Relaxed structures from a DFT study of Co on B's site in BN (F-43m)

They can include metastable forms and reference structures, such as a clean host or a free molecule. Learned potentials proposed many of the starting structures, and made any amorphous part.

A periodic cell (B107CoN108, charge -1, net moment 3 μB), relaxed in HSE06:
216
Lattice="0 10.8294 0 -10.8294 0 0 0 0 10.8294" pbc="T T T"
B -7.222 0 0
B -3.608 0 0
Co 0 0 0
B -8.998 1.831 0.032
B -5.415 1.806 0
B -7.207 3.623 0.005
B 0 3.608 0
B -9.023 5.415 0
B -5.415 5.415 0
B -1.806 5.415 0
B -3.623 7.207 0.005
B 0 7.222 0
B -5.415 9.023 0
B -1.831 8.998 0.033
N -6.314 0.905 0.905
N -2.713 0.9 0.9
N -8.086 2.744 0.909
N -4.515 2.711 0.904
N -0.9 2.713 0.9
N -9.925 4.515 0.905
N -6.309 4.52 0.905
N -2.711 4.515 0.904
N -8.119 6.314 0.904
N -4.52 6.309 0.904
N -0.905 6.314 0.905
N -9.929 8.117 0.9
N -6.315 8.118 0.904
N -2.744 8.086 0.909
N -8.117 9.929 0.9
N -4.516 9.924 0.905
N -9.781 1.049 1.049
N -1.049 9.781 1.049
B -8.998 0.032 1.831
B -5.415 0 1.806
B -10.797 1.831 1.831
B -7.207 1.814 1.814
B -3.607 1.802 1.802
B -9.015 3.622 1.814
B -5.412 3.612 1.807
B -1.802 3.608 1.802
B -7.217 5.418 1.807
B -3.612 5.412 1.807
B 0 5.415 1.806
B -9.028 7.222 1.802
B -5.418 7.217 1.807
B -1.814 7.207 1.814
B -7.222 9.028 1.802
B -3.622 9.016 1.814
B -0.032 8.998 1.831
B -1.831 10.797 1.831
N -8.086 0.909 2.744
N -4.515 0.903 2.711
N -0.9 0.9 2.713
N -9.921 2.744 2.744
N -6.309 2.714 2.714
N -2.707 2.707 2.707
N -8.116 4.52 2.714
N -4.512 4.512 2.71
N -0.904 4.515 2.711
N -9.926 6.314 2.711
N -6.318 6.317 2.71
N -2.714 6.309 2.714
N -8.123 8.123 2.707
N -4.52 8.115 2.714
N -0.909 8.086 2.744
N -9.929 9.929 2.713
N -6.315 9.926 2.711
N -2.744 9.921 2.744
B -7.207 0.005 3.623
B 0 0 3.608
B -9.015 1.814 3.622
B -5.412 1.807 3.612
B -1.802 1.802 3.607
B -10.825 3.623 3.623
B -7.216 3.613 3.613
B -3.608 3.608 3.608
B -9.023 5.418 3.612
B -5.415 5.415 3.611
B -1.807 5.412 3.612
B -7.221 7.221 3.608
B -3.613 7.216 3.613
B -0.005 7.207 3.623
B -9.028 9.028 3.607
B -5.418 9.023 3.612
B -1.814 9.016 3.622
B -3.623 10.825 3.623
N -9.924 0.905 4.516
N -6.309 0.904 4.52
N -2.711 0.903 4.515
N -8.116 2.714 4.521
N -4.512 2.71 4.512
N -0.904 2.711 4.515
N -9.925 4.52 4.52
N -6.315 4.514 4.514
N -2.71 4.512 4.512
N -8.12 6.317 4.512
N -4.514 6.315 4.514
N -0.904 6.309 4.52
N -9.926 8.118 4.515
N -6.318 8.12 4.512
N -2.714 8.115 4.521
N -8.119 9.926 4.515
N -4.52 9.925 4.52
N -0.905 9.924 4.516
B -9.023 0 5.415
B -5.415 0 5.415
B -1.806 0 5.415
B -7.217 1.807 5.418
B -3.612 1.807 5.412
B 0 1.806 5.415
B -9.023 3.612 5.418
B -5.415 3.611 5.415
B -1.807 3.612 5.412
B -7.219 5.415 5.415
B -3.611 5.415 5.415
B 0 5.415 5.415
B -9.023 7.217 5.412
B -5.415 7.219 5.415
B -1.807 7.217 5.418
B -7.217 9.023 5.412
B -3.612 9.023 5.418
B 0 9.023 5.415
N -8.119 0.903 6.315
N -4.52 0.904 6.309
N -0.905 0.905 6.314
N -9.926 2.711 6.315
N -6.318 2.71 6.318
N -2.714 2.714 6.309
N -8.12 4.512 6.318
N -4.514 4.514 6.315
N -0.904 4.52 6.309
N -9.925 6.309 6.309
N -6.315 6.315 6.315
N -2.71 6.317 6.318
N -8.115 8.115 6.309
N -4.512 8.12 6.318
N -0.904 8.118 6.315
N -9.924 9.924 6.314
N -6.309 9.925 6.309
N -2.711 9.926 6.315
B -3.623 0.005 7.207
B 0 0 7.222
B -9.028 1.802 7.222
B -5.418 1.807 7.217
B -1.814 1.814 7.207
B -7.221 3.608 7.221
B -3.613 3.613 7.216
B -0.005 3.623 7.207
B -9.023 5.412 7.217
B -5.415 5.415 7.219
B -1.807 5.418 7.217
B -10.825 7.207 7.207
B -7.216 7.216 7.216
B -3.608 7.221 7.221
B -9.015 9.016 7.207
B -5.412 9.023 7.217
B -1.802 9.028 7.222
B -7.207 10.825 7.207
N -9.929 0.9 8.117
N -6.315 0.903 8.119
N -2.744 0.909 8.086
N -8.123 2.707 8.123
N -4.521 2.714 8.116
N -0.909 2.744 8.086
N -9.926 4.515 8.119
N -6.318 4.512 8.12
N -2.714 4.52 8.116
N -8.115 6.309 8.116
N -4.512 6.317 8.12
N -0.904 6.314 8.119
N -9.921 8.086 8.086
N -6.309 8.115 8.116
N -2.707 8.123 8.123
N -8.086 9.921 8.086
N -4.515 9.926 8.119
N -0.9 9.929 8.117
B -5.415 0 9.023
B -1.831 0.032 8.998
B -7.222 1.802 9.028
B -3.622 1.814 9.016
B -0.032 1.831 8.998
B -9.028 3.607 9.028
B -5.418 3.612 9.023
B -1.814 3.622 9.016
B -7.217 5.412 9.023
B -3.612 5.418 9.023
B 0 5.415 9.023
B -9.015 7.207 9.015
B -5.412 7.217 9.023
B -1.802 7.222 9.028
B -10.797 8.998 8.998
B -7.207 9.016 9.015
B -3.607 9.028 9.028
B -8.998 10.797 8.998
N -1.049 1.049 9.781
N -9.781 9.781 9.781
N -8.117 0.9 9.929
N -4.516 0.905 9.925
N -9.929 2.713 9.929
N -6.315 2.711 9.926
N -2.744 2.744 9.921
N -8.119 4.515 9.926
N -4.52 4.52 9.925
N -0.905 4.515 9.925
N -9.924 6.314 9.924
N -6.309 6.309 9.925
N -2.711 6.315 9.926
N -8.086 8.086 9.921
N -4.515 8.118 9.926
N -0.9 8.117 9.929
N -6.314 9.924 9.925
N -2.713 9.929 9.929
B -1.831 1.831 10.797
B -3.623 3.623 10.825
B -7.207 7.207 10.825
B -8.998 8.998 10.797

A periodic cell (B107CoN108, net moment 2 μB), relaxed in HSE06:
216
Lattice="0 10.8294 0 -10.8294 0 0 0 0 10.8294" pbc="T T T"
B -8.991 1.848 0.019
B -5.415 1.807 0
B -1.826 1.83 0.002
B -10.828 3.616 0.001
B -7.205 3.625 0.002
B -3.617 3.618 0.002
B -9.022 5.417 -0.001
B -5.414 5.414 0.001
B -1.808 5.415 0
B -3.625 7.205 0.003
B -5.416 9.023 -0.001
B -1.843 8.987 0.023
Co -10.805 10.806 0.023
B -3.612 10.828 0.001
N -6.316 0.905 0.904
N -2.712 0.9 0.906
N -8.089 2.742 0.907
N -4.514 2.71 0.904
N -0.902 2.716 0.907
N -9.925 4.516 0.905
N -6.31 4.52 0.904
N -2.711 4.514 0.905
N -8.121 6.318 0.902
N -4.521 6.31 0.904
N -0.906 6.315 0.904
N -9.934 8.122 0.897
N -6.318 8.121 0.902
N -2.743 8.087 0.908
N -8.127 9.934 0.896
N -4.516 9.925 0.904
N -9.811 1.063 1.025
N -1.055 9.798 1.032
B -9 0.027 1.833
B -5.416 0.001 1.806
B -10.812 1.849 1.844
B -7.207 1.816 1.811
B -3.613 1.806 1.808
B -9.016 3.626 1.814
B -5.412 3.614 1.808
B -1.807 3.615 1.809
B -7.217 5.419 1.807
B -3.614 5.413 1.808
B -0.001 5.416 1.807
B -9.027 7.221 1.803
B -5.419 7.217 1.807
B -1.817 7.206 1.813
B -7.223 9.027 1.803
B -3.626 9.015 1.814
B -0.029 8.993 1.836
B -1.843 10.807 1.842
N -8.098 0.912 2.732
N -4.516 0.904 2.711
N -0.903 0.903 2.714
N -9.923 2.744 2.742
N -6.311 2.713 2.713
N -2.708 2.708 2.709
N -8.117 4.521 2.713
N -4.513 4.512 2.71
N -0.904 4.516 2.712
N -9.927 6.317 2.709
N -6.319 6.318 2.709
N -2.714 6.31 2.714
N -8.125 8.124 2.705
N -4.522 8.117 2.713
N -0.911 8.093 2.737
N -9.934 9.932 2.707
N -6.318 9.927 2.708
N -2.743 9.922 2.742
B -7.21 0.004 3.62
B -0.003 0.003 3.612
B -9.019 1.817 3.623
B -5.413 1.808 3.613
B -1.806 1.806 3.613
B -10.827 3.626 3.625
B -7.216 3.615 3.613
B -3.61 3.61 3.612
B -9.023 5.419 3.612
B -5.415 5.415 3.612
B -1.808 5.413 3.614
B -7.221 7.221 3.609
B -3.615 7.216 3.614
B -0.004 7.208 3.622
B -9.027 9.026 3.608
B -5.419 9.023 3.612
B -1.817 9.017 3.624
B -3.625 10.826 3.625
N -9.926 0.906 4.514
N -6.312 0.905 4.518
N -2.711 0.903 4.516
N -8.116 2.714 4.519
N -4.512 2.709 4.514
N -0.904 2.711 4.516
N -9.926 4.521 4.52
N -6.315 4.514 4.514
N -2.709 4.511 4.515
N -8.121 6.318 4.511
N -4.514 6.315 4.514
N -0.905 6.31 4.519
N -9.927 8.12 4.512
N -6.319 8.12 4.511
N -2.714 8.116 4.519
N -8.121 9.927 4.512
N -4.521 9.925 4.52
N -0.906 9.925 4.515
B -9.022 0.001 5.413
B -5.414 -0.001 5.415
B -1.808 0 5.415
B -7.216 1.808 5.416
B -3.611 1.806 5.415
B 0 1.808 5.414
B -9.021 3.614 5.417
B -5.414 3.611 5.416
B -1.806 3.611 5.415
B -7.218 5.415 5.414
B -3.611 5.413 5.416
B 0 5.414 5.416
B -9.023 7.217 5.411
B -5.415 7.218 5.414
B -1.808 7.215 5.417
B -7.217 9.023 5.411
B -3.614 9.022 5.417
B -0.001 9.022 5.413
N -8.117 0.904 6.313
N -4.515 0.903 6.316
N -0.903 0.903 6.315
N -9.925 2.711 6.315
N -6.315 2.709 6.318
N -2.71 2.709 6.316
N -8.119 4.513 6.317
N -4.512 4.512 6.318
N -0.903 4.515 6.315
N -9.926 6.31 6.309
N -6.315 6.315 6.316
N -2.709 6.315 6.318
N -8.117 8.117 6.309
N -4.513 8.119 6.317
N -0.904 8.117 6.313
N -9.925 9.925 6.313
N -6.31 9.926 6.309
N -2.711 9.925 6.315
B -10.828 -0.001 7.214
B -9.021 1.807 7.214
B -5.414 1.806 7.219
B -1.807 1.809 7.211
B -10.828 3.619 7.21
B -7.217 3.61 7.219
B -3.611 3.611 7.219
B -9.021 5.413 7.215
B -5.414 5.414 7.219
B -1.806 5.414 7.218
B -10.827 7.204 7.204
B -7.216 7.216 7.215
B -3.61 7.217 7.22
B -9.016 9.015 7.203
B -5.412 9.022 7.216
B -1.807 9.021 7.215
B -7.205 10.827 7.205
B -3.617 10.828 7.212
N -9.923 0.902 8.112
N -6.314 0.903 8.119
N -2.722 0.904 8.107
N -8.12 2.709 8.121
N -4.513 2.709 8.121
N -0.903 2.725 8.104
N -9.925 4.515 8.119
N -6.315 4.511 8.121
N -2.71 4.513 8.12
N -8.116 6.311 8.116
N -4.512 6.315 8.121
N -0.904 6.313 8.118
N -9.923 8.087 8.086
N -6.311 8.117 8.116
N -2.708 8.12 8.121
N -8.089 9.923 8.087
N -4.514 9.925 8.12
N -0.901 9.923 8.113
B -5.415 0 9.022
B -10.826 1.834 8.996
B -7.217 1.806 9.024
B -3.617 1.808 9.022
B -9.02 3.615 9.023
B -5.414 3.611 9.024
B -1.807 3.619 9.021
B -7.216 5.413 9.022
B -3.611 5.414 9.024
B 0 5.415 9.022
B -9.019 7.206 9.013
B -5.413 7.216 9.022
B -1.806 7.216 9.024
B -10.812 8.986 8.981
B -7.207 9.019 9.013
B -3.613 9.022 9.024
B -8.991 10.81 8.982
B -1.826 10.827 8.999
N -0.984 0.998 9.832
N -9.811 9.804 9.767
N -8.12 0.903 9.927
N -4.513 0.903 9.927
N -9.923 2.717 9.927
N -6.314 2.71 9.926
N -2.722 2.723 9.926
N -8.117 4.517 9.925
N -4.515 4.514 9.926
N -0.903 4.514 9.926
N -9.926 6.315 9.924
N -6.311 6.312 9.925
N -2.711 6.313 9.926
N -8.098 8.097 9.918
N -4.516 8.118 9.926
N -0.903 8.116 9.926
N -6.316 9.926 9.924
N -2.712 9.924 9.929
B -7.22 0.004 10.826
B -7.21 7.21 10.826
B -0.003 7.218 10.826
B -9 8.996 10.803

A periodic cell (B107CoN108, charge +1, net moment 1 μB), relaxed in HSE06:
216
Lattice="0 10.8294 0 -10.8294 0 0 0 0 10.8294" pbc="T T T"
B -7.214 0.001 -0.001
B -3.611 0 0
B -5.414 1.807 -0.001
B -3.621 3.622 0
B -9.021 5.415 0
B -5.417 5.415 0.001
B -1.808 5.415 0
B -10.828 7.209 0.004
B -7.211 7.211 0.003
B -3.623 7.206 0.002
B -8.997 8.992 0.012
B -5.414 9.023 0.001
B -1.837 8.976 0.013
Co -0.069 10.826 0.003
N -6.317 0.902 0.902
N -2.698 0.898 0.899
N -8.109 2.722 0.903
N -4.512 2.707 0.902
N -0.903 2.714 0.9
N -9.926 4.514 0.902
N -6.315 4.513 0.902
N -2.711 4.514 0.903
N -8.119 6.314 0.904
N -4.519 6.312 0.904
N -0.904 6.314 0.905
N -9.927 8.111 0.91
N -6.316 8.12 0.904
N -2.73 8.096 0.911
N -8.121 9.925 0.905
N -4.511 9.926 0.904
N -9.842 0.987 0.981
N -0.994 9.779 1.05
B -5.414 -0.001 1.807
B -7.21 1.808 1.807
B -3.612 1.808 1.808
B -0.01 1.839 1.838
B -9.02 3.62 1.807
B -5.414 3.611 1.806
B -1.811 3.618 1.809
B -7.217 5.413 1.807
B -3.615 5.412 1.808
B 0 5.413 1.809
B -9.019 7.209 1.813
B -5.417 7.215 1.808
B -1.811 7.201 1.818
B -7.213 9.018 1.811
B -3.623 9.016 1.814
B -8.996 10.817 1.838
B -0.003 8.965 1.864
B -1.837 10.816 1.853
N -8.111 0.904 2.72
N -4.513 0.902 2.708
N -0.903 0.9 2.714
N -9.925 2.72 2.72
N -6.316 2.708 2.707
N -2.708 2.707 2.707
N -8.12 4.513 2.709
N -4.514 4.51 2.708
N -0.904 4.513 2.71
N -9.925 6.311 2.713
N -6.318 6.315 2.709
N -2.713 6.31 2.713
N -8.12 8.119 2.711
N -4.518 8.117 2.712
N -0.905 8.084 2.745
N -9.927 9.919 2.718
N -6.316 9.925 2.709
N -2.73 9.919 2.733
B -9.02 1.808 3.62
B -5.414 1.806 3.61
B -1.811 1.809 3.617
B -7.218 3.611 3.61
B -3.613 3.611 3.611
B -0.003 3.619 3.619
B -9.022 5.413 3.613
B -5.416 5.413 3.611
B -1.809 5.412 3.615
B -7.218 7.216 3.613
B -3.615 7.215 3.614
B 0 7.2 3.63
B -9.019 9.017 3.621
B -5.417 9.021 3.614
B -1.811 9.012 3.628
B -10.828 10.826 3.62
B -7.21 10.826 3.619
B -3.623 10.828 3.623
N -9.926 0.903 4.513
N -6.315 0.903 4.513
N -2.711 0.903 4.514
N -8.12 2.709 4.512
N -4.514 2.708 4.511
N -0.904 2.709 4.513
N -9.926 4.514 4.514
N -6.318 4.512 4.512
N -2.711 4.511 4.512
N -8.121 6.316 4.514
N -4.515 6.315 4.514
N -0.904 6.309 4.521
N -9.925 8.117 4.518
N -6.318 8.12 4.514
N -2.713 8.117 4.52
N -8.119 9.925 4.515
N -4.519 9.925 4.518
N -0.904 9.924 4.516
B -9.021 0 5.414
B -5.417 -0.001 5.415
B -1.808 0 5.415
B -7.216 1.807 5.413
B -3.614 1.808 5.412
B 0.001 1.809 5.413
B -9.022 3.613 5.413
B -5.416 3.611 5.413
B -1.809 3.614 5.412
B -7.218 5.415 5.415
B -3.613 5.415 5.415
B -0.002 5.415 5.415
B -9.022 7.217 5.416
B -5.416 7.218 5.416
B -1.809 7.215 5.418
B -7.217 9.022 5.416
B -3.615 9.021 5.417
B 0 9.021 5.416
N -8.118 0.905 6.313
N -4.517 0.904 6.313
N -0.904 0.905 6.314
N -9.925 2.713 6.311
N -6.317 2.709 6.315
N -2.712 2.712 6.311
N -8.121 4.514 6.316
N -4.515 4.513 6.316
N -0.904 4.52 6.309
N -9.926 6.315 6.315
N -6.318 6.317 6.318
N -2.711 6.317 6.318
N -8.12 8.121 6.317
N -4.514 8.121 6.319
N -0.904 8.12 6.317
N -9.926 9.927 6.316
N -6.315 9.927 6.316
N -2.711 9.926 6.315
B -10.827 0.004 7.208
B -7.21 0.003 7.21
B -3.621 0 7.207
B -9.017 1.813 7.207
B -5.416 1.808 7.215
B -1.81 1.817 7.202
B -7.217 3.614 7.216
B -3.614 3.614 7.215
B 0.001 3.629 7.2
B -9.022 5.417 7.216
B -5.416 5.416 7.218
B -1.809 5.417 7.215
B -7.218 7.219 7.219
B -3.613 7.218 7.219
B -0.003 7.21 7.21
B -9.02 9.022 7.209
B -5.414 9.023 7.219
B -1.811 9.02 7.212
N -9.925 0.911 8.11
N -6.315 0.904 8.12
N -2.726 0.91 8.1
N -8.119 2.711 8.118
N -4.516 2.711 8.118
N -0.904 2.743 8.086
N -9.925 4.519 8.117
N -6.317 4.514 8.12
N -2.712 4.519 8.117
N -8.12 6.317 8.121
N -4.514 6.319 8.122
N -0.904 6.317 8.12
N -9.925 8.11 8.109
N -6.316 8.122 8.122
N -2.708 8.122 8.122
N -8.109 9.927 8.108
N -4.512 9.927 8.122
N -0.903 9.929 8.115
B -8.994 0.013 8.989
B -5.414 0.001 9.023
B -1.834 0.007 8.978
B -7.212 1.812 9.018
B -3.622 1.813 9.017
B -10.826 1.864 8.965
B -9.017 3.622 9.016
B -5.416 3.614 9.021
B -1.81 3.628 9.012
B -7.216 5.417 9.022
B -3.614 5.417 9.022
B 0.001 5.417 9.02
B -9.02 7.21 9.021
B -5.414 7.219 9.023
B -1.811 7.212 9.021
B -7.21 9.022 9.021
B -3.612 9.022 9.022
B -0.01 8.992 8.991
N -0.98 1.045 9.785
N -9.842 9.849 9.842
N -8.12 0.906 9.924
N -4.511 0.903 9.926
N -9.925 2.72 9.919
N -6.315 2.71 9.925
N -2.726 2.729 9.919
N -8.118 4.516 9.925
N -4.517 4.517 9.925
N -0.904 4.516 9.924
N -9.926 6.316 9.927
N -6.315 6.316 9.927
N -2.711 6.315 9.927
N -8.111 8.11 9.926
N -4.513 8.122 9.928
N -0.903 8.116 9.93
N -6.317 9.927 9.927
N -2.698 9.931 9.932
B -8.994 1.841 10.817
B -1.834 1.851 10.822
B -10.827 3.621 10.825
B -7.21 3.62 10.826

A periodic cell (B107CoN108, charge +1, net moment 1 μB), relaxed in HSE06:
216
Lattice="0 10.8294 0 -10.8294 0 0 0 0 10.8294" pbc="T T T"
B -1.837 1.838 0.009
B -3.618 3.619 0.002
B -5.414 5.414 0
B -7.209 7.21 0.002
B -3.629 7.199 -0.001
B -8.99 8.991 0.009
B -1.863 8.965 0.002
Co -0.003 10.825 0.068
N -6.313 0.905 0.902
N -2.713 0.899 0.902
N -8.086 2.742 0.903
N -4.512 2.709 0.903
N -0.9 2.713 0.901
N -9.923 4.515 0.902
N -6.309 4.519 0.903
N -2.709 4.512 0.903
N -8.119 6.316 0.903
N -4.52 6.308 0.903
N -0.905 6.313 0.903
N -9.929 8.115 0.902
N -6.316 8.119 0.903
N -2.744 8.084 0.904
N -8.114 9.928 0.901
N -4.515 9.923 0.903
N -9.784 1.043 0.978
N -1.049 9.779 0.993
B -8.978 0.007 1.832
B -5.414 -0.001 1.807
B -7.201 1.817 1.808
B -3.616 1.808 1.81
B -10.821 1.85 1.832
B -9.011 3.627 1.808
B -5.411 3.614 1.807
B -1.809 3.617 1.81
B -7.214 5.417 1.807
B -3.614 5.411 1.808
B 0.001 5.414 1.807
B -9.02 7.212 1.809
B -5.417 7.214 1.808
B -1.817 7.2 1.81
B -7.211 9.019 1.81
B -3.628 9.011 1.81
B -0.012 8.976 1.836
B -1.852 10.816 1.836
N -8.099 0.91 2.724
N -4.514 0.902 2.71
N -0.898 0.897 2.697
N -9.918 2.729 2.724
N -6.31 2.711 2.711
N -2.707 2.707 2.707
N -8.117 4.518 2.711
N -4.511 4.511 2.709
N -0.902 4.513 2.709
N -9.926 6.314 2.71
N -6.317 6.317 2.709
N -2.712 6.309 2.712
N -8.121 8.121 2.707
N -4.519 8.116 2.712
N -0.91 8.096 2.728
N -9.931 9.93 2.697
N -6.315 9.926 2.709
N -2.732 9.918 2.729
B -7.207 0 3.62
B 0.001 -0.001 3.609
B -9.016 1.812 3.621
B -5.411 1.807 3.613
B -1.807 1.807 3.61
B -7.214 3.614 3.612
B -3.61 3.61 3.612
B 0.001 3.621 3.62
B -9.021 5.417 3.613
B -5.414 5.414 3.612
B -1.807 5.412 3.614
B -7.218 7.218 3.612
B -3.614 7.214 3.613
B -0.001 7.206 3.622
B -9.021 9.021 3.61
B -5.416 9.021 3.614
B -1.813 9.015 3.622
B -3.622 10.827 3.622
N -9.925 0.903 4.509
N -6.312 0.903 4.516
N -2.707 0.901 4.511
N -8.117 2.711 4.515
N -4.51 2.707 4.513
N -0.901 2.707 4.511
N -9.925 4.516 4.516
N -6.315 4.513 4.513
N -2.707 4.51 4.513
N -8.121 6.318 4.513
N -4.513 6.315 4.514
N -0.903 6.311 4.517
N -9.927 8.121 4.511
N -6.318 8.121 4.513
N -2.711 8.117 4.516
N -8.121 9.927 4.511
N -4.517 9.925 4.517
N -0.903 9.925 4.51
B -9.022 0 5.412
B -10.828 1.806 5.412
B -7.214 1.808 5.415
B -3.609 1.806 5.413
B -9.02 3.614 5.415
B -5.412 3.611 5.414
B -1.805 3.61 5.413
B -7.217 5.416 5.414
B -3.61 5.413 5.415
B 0 5.414 5.415
B -9.022 7.219 5.413
B -5.415 7.218 5.415
B -1.807 7.215 5.416
B -7.218 9.023 5.413
B -3.613 9.021 5.416
B 0 9.022 5.413
B -5.414 10.828 5.415
B -1.806 10.828 5.413
N -8.119 0.904 6.314
N -4.512 0.902 6.314
N -0.901 0.902 6.316
N -9.924 2.709 6.314
N -6.314 2.709 6.316
N -2.707 2.707 6.315
N -8.119 4.514 6.316
N -4.511 4.511 6.316
N -0.902 4.513 6.313
N -9.926 6.316 6.314
N -6.317 6.317 6.316
N -2.708 6.314 6.317
N -8.121 8.121 6.315
N -4.514 8.12 6.317
N -0.903 8.12 6.314
N -9.926 9.927 6.316
N -6.315 9.926 6.313
N -2.708 9.925 6.315
B -10.828 0 7.212
B -7.209 0.003 7.208
B -9.017 1.811 7.211
B -5.412 1.807 7.215
B -1.806 1.808 7.209
B -10.825 3.619 7.208
B -7.215 3.613 7.216
B -3.61 3.61 7.216
B -9.021 5.416 7.215
B -5.414 5.414 7.217
B -1.806 5.413 7.215
B -7.218 7.218 7.216
B -3.612 7.216 7.216
B -0.002 7.21 7.209
B -9.02 9.022 7.209
B -5.415 9.022 7.215
B -1.81 9.018 7.212
B -3.618 10.826 7.209
N -9.923 0.905 8.118
N -6.312 0.904 8.117
N -2.719 0.903 8.109
N -8.117 2.711 8.118
N -4.511 2.708 8.119
N -0.902 2.721 8.108
N -9.924 4.516 8.117
N -6.315 4.513 8.119
N -2.708 4.512 8.119
N -8.12 6.317 8.119
N -4.513 6.315 8.12
N -0.904 6.313 8.118
N -9.925 8.109 8.109
N -6.316 8.12 8.119
N -2.71 8.118 8.119
N -8.107 9.926 8.108
N -4.515 9.924 8.118
N -0.904 9.924 8.12
B -8.988 0.012 8.993
B -5.413 0 9.019
B -10.816 1.84 8.993
B -7.207 1.813 9.016
B -3.619 1.807 9.019
B -9.015 3.621 9.016
B -5.412 3.613 9.02
B -1.806 3.62 9.019
B -10.828 5.415 9.019
B -7.215 5.416 9.02
B -3.612 5.413 9.021
B -9.021 7.209 9.019
B -5.415 7.216 9.021
B -1.812 7.208 9.017
B -7.208 9.022 9.018
B -3.62 9.016 9.017
B -0.011 8.991 8.995
B -1.837 10.817 8.995
N -0.979 0.987 9.84
N -9.841 9.849 9.84
N -8.109 0.91 9.923
N -4.512 0.902 9.925
N -9.918 2.719 9.923
N -6.31 2.712 9.923
N -2.719 2.719 9.923
N -8.116 4.518 9.923
N -4.513 4.514 9.925
N -0.902 4.513 9.924
N -9.926 6.316 9.925
N -6.314 6.315 9.925
N -2.712 6.311 9.924
N -8.108 8.109 9.923
N -4.517 8.116 9.924
N -0.909 8.111 9.925
N -6.315 9.926 9.924
N -2.717 9.919 9.925
B -7.207 0.004 10.826
B -5.412 1.808 10.827
B -8.964 1.863 10.825
B -10.824 3.621 10.826
B -7.199 3.629 10.827
B -9.02 5.416 10.827
B -1.808 5.413 10.828
B -0.003 7.209 10.827
B -5.415 9.02 10.828
B -3.619 10.825 10.827
